Simulation summary

Crystal & Symmetry & Functional & Remark & Formation energy referenced to the Fddd phases of CaFe$_2$C$_2$ and CaMn$_2$C$_2$ [meV atom⁻¹] \\
\hline
Ca2MnFe3C4 & C2 & DFT-r2SCAN & doubtful: it includes the strain energy of another functional's geometry & 7.856 \\
CaMnFeC$_2$ & Fdd2 & DFT-r2SCAN & doubtful: it includes the strain energy of another functional's geometry & 2.308 \\